Calculated properties

Compound & Space group & Method & Remark & Bulk modulus [GPa] \\
\hline
PtCu & Pmmn, no. 59 & r2SCAN & - & 213 \\
SrPbF$_6$ & R-3, no. 148 & SG4 & - & 7 \\
NbNiCu2 & Pmmn & SevenNet-0 (machine-learned potential) & doubtful: it relaxed to a cell whose proportions differ from the given one's by over 8% & 180 \\
SrCaAuCu & Amm2, no. 38 & PET-OMAD-S (machine-learned potential) & - & 40 \\
ScCdAu4 & F-43m & HSE06 & - & 119 \\
InGa$_2$Al$_2$P$_5$ & I-4m2, no. 119 & GFN1-xTB (tight binding) & - & 71 \\
AsSeCl & P3m1, no. 156 & PET-OMat-S+D3(BJ) (machine-learned potential) & - & 25 \\
FeAu$_3$ & Pmmn, no. 59 & PET-OMat-S (machine-learned potential) & - & 137 \\